Simulation summary

Ru2AuAl3 in P4/mmm
functional: WC
electronic density of states near the Fermi level (within about 0.2 eV): 0.237 states/eV per atom

MoCrN in P4/nmm, on the lattice of NbCrN
functional: LDA (VWN)
electronic density of states near the Fermi level (within about 0.2 eV): 0.594 states/eV per atom

EuPtAgGe₂ in I4̄m2, No. 119
functional: GGA-PBEsol
remark: not the ground state
electronic density of states near the Fermi level (within about 0.2 eV): 1.435 states/eV per atom
spin polarisation in the vicinity of the Fermi level: 66.14 %
isotropic shear modulus μ (Hill approximation): 35.75 GPa
E_VRH: 95.67 GPa
C11: 148.3 GPa
C12: 48.71 GPa

Mg₂Cu₂Al in Immm, No. 71
functional: HSE
electronic density of states near the Fermi level (within about 0.2 eV): 0.265 states/eV per atom

SrCuPF in P4/nmm, on the lattice of SrCuAsF
functional: DFT-LDA
electronic density of states near the Fermi level (within about 0.2 eV): 0.359 states/eV per atom

ω-Ta
functional: BLYP
electronic density of states near the Fermi level (within about 0.2 eV): 1.113 states/eV per atom
avg. Fermi velocity v_F: 4.504 10⁵ m/s

BaAg₂AlSn in Imm2, No. 44
functional: HSEsol
electronic density of states near the Fermi level (within about 0.2 eV): 0.326 states/eV per atom

NiPt₅Fe₂ in I4/mmm, No. 139
functional: HSEsol
electronic density of states near the Fermi level (within about 0.2 eV): 0.352 states/eV per atom
spin polarisation in the vicinity of the Fermi level: -34.73 %
largest local spin magnetic moment μ_spin: 3.778 μ_B

OsB in Immm, No. 71
functional: r2SCAN+SOC
electronic density of states near the Fermi level (within about 0.2 eV): 0.226 states/eV per atom
avg. Fermi velocity v_F: 7.829 10⁵ m/s

Zr₃C in Immm, No. 71, fixed Ti₃C cell
functional: r2SCAN+rVV10
electronic density of states near the Fermi level (within about 0.2 eV): 0.767 states/eV per atom
avg. Fermi velocity v_F: 3.827 10⁵ m/s

Sc2Pd2PBiO2 in P4mm
functional: r²SCAN
electronic density of states near the Fermi level (within about 0.2 eV): 0.561 states/eV per atom

CaLaIn₄ in Imm2, No. 44
functional: r²SCAN
electronic density of states near the Fermi level (within about 0.2 eV): 0.509 states/eV per atom

L12 Pt₃Ag in Pm3̄m, No. 221, ε_[001] = +1.6%, uniaxial
functional: v2-sregTM
electronic density of states near the Fermi level (within about 0.2 eV): 0.920 states/eV per atom
avg. Fermi velocity v_F: 4.235 10⁵ m/s

Li2PtSb in F-43m
functional: r²SCAN
electronic density of states near the Fermi level (within about 0.2 eV): 0.291 states/eV per atom
avg. Fermi velocity v_F: 8.567 10⁵ m/s
isotropically averaged Drude plasma energy: 6.199 eV
(ρλ)_avg over directions: 11.60 10⁻¹⁶ Ω m²

Ti2Ni3 in C2/m, on the lattice of Ti2Pt3
functional: GGA-PBEsol
electronic density of states near the Fermi level (within about 0.2 eV): 1.143 states/eV per atom

HfNbF₆ in Fm3̄m, No. 225
functional: DFT-LDA
remark: doubtful: a missing or small moment may come from starting with too little spin, or none
electronic density of states near the Fermi level (within about 0.2 eV): 1.127 states/eV per atom

ScRhGa in P6̄m2, No. 187
functional: mBEEF
electronic density of states near the Fermi level (within about 0.2 eV): 0.609 states/eV per atom
avg. Fermi velocity v_F: 4.796 10⁵ m/s

PtCu3 in P63/mmc
functional: HSEsol
electronic density of states near the Fermi level (within about 0.2 eV): 0.201 states/eV per atom

Zr₂Ta₂CoIrSi₄ in C222, No. 21
functional: r²SCAN
electronic density of states near the Fermi level (within about 0.2 eV): 0.740 states/eV per atom
spin polarisation in the vicinity of the Fermi level: 2.62 %
largest local spin magnetic moment μ_spin: 1.435 μ_B

SrPtF in R3̄m, No. 166, fixed BaPtF cell
functional: OFR2
electronic density of states near the Fermi level (within about 0.2 eV): 0.436 states/eV per atom

ordered ScSe₀.₅Te₀.₅ in P6₃/mmc, No. 194
functional: GGA-PBEsol
electronic density of states near the Fermi level (within about 0.2 eV): 0.572 states/eV per atom
isotropic shear modulus μ (Hill approximation): 44.56 GPa
E_VRH: 112.4 GPa
C11: 118.0 GPa
C12: 43.17 GPa
C13: 66.07 GPa

La₂PtCuGe₂ in P6̄m2, No. 187
functional: DFT-LDA
electronic density of states near the Fermi level (within about 0.2 eV): 0.673 states/eV per atom

CdPt₂Si₂ in C2/m, No. 12
functional: GGA-PBEsol
electronic density of states near the Fermi level (within about 0.2 eV): 0.327 states/eV per atom
isotropic shear modulus μ (Hill approximation): 54.20 GPa
E_VRH: 145.2 GPa
Hill-averaged Poisson ratio: 0.340
polycrystalline longitudinal elastic wave velocity v_l: 4.480 km/s
polycrystalline shear wave velocity: 2.208 km/s

ScZr₂N₃ in P3̄m1, No. 164
functional: SOGGA
electronic density of states near the Fermi level (within about 0.2 eV): 0.260 states/eV per atom

PdPt₅ in C2/m, No. 12
functional: DFT-LDA
electronic density of states near the Fermi level (within about 0.2 eV): 1.815 states/eV per atom

PdSe₂F in C222₁, No. 20
functional: MS-PBEl
electronic density of states near the Fermi level (within about 0.2 eV): 0.493 states/eV per atom

Ir₅Pt₃ in P4/mmm, No. 123, at 5 GPa
functional: r2SCAN+SOC
electronic density of states near the Fermi level (within about 0.2 eV): 1.212 states/eV per atom

NaIr₂ in Fd3̄m, No. 227
functional: HSE
electronic density of states near the Fermi level (within about 0.2 eV): 0.607 states/eV per atom
isotropic shear modulus μ (Hill approximation): 57.74 GPa
E_VRH: 155.8 GPa
C11: 230.8 GPa
C12: 142.4 GPa
C44: 69.02 GPa

MgHf₂Rh in P4mm, No. 99, at 6 GPa
functional: GGA-PBEsol
electronic density of states near the Fermi level (within about 0.2 eV): 0.421 states/eV per atom
avg. Fermi velocity v_F: 4.361 10⁵ m/s

CuAgHgSnSe₂Te₂ in C2, No. 5, +1.6% biaxial strain parallel to (010), zero out-of-plane strain
functional: r2SCAN+D3(BJ)+SOC
electronic density of states near the Fermi level (within about 0.2 eV): 0.069 states/eV per atom

La₂InGa₃Al₄ in Amm2, No. 38
functional: r²SCAN
electronic density of states near the Fermi level (within about 0.2 eV): 0.497 states/eV per atom

NbRh₂Al in P4/mmm, No. 123
functional: r2SCAN+rVV10
electronic density of states near the Fermi level (within about 0.2 eV): 0.507 states/eV per atom
avg. Fermi velocity v_F: 6.074 10⁵ m/s
isotropically averaged Drude plasma energy: 6.406 eV
intraband plasma energy for polarisation parallel to the basal plane: 6.298 eV
Drude plasma energy ħω_p along the c axis: 6.617 eV
(ρλ)_avg over directions: 8.364 10⁻¹⁶ Ω m²